We ran HSE06 on HfZr₂N(010) (Immm, no. 71) (film thickness 4.4 Å) and found that its WF is 3.20 eV.

We ran HSE06 on Zr₂TaGe₂(100) (P4/mbm, no. 127) (film thickness 3.5 Å) and found that its WF is 4.00 eV.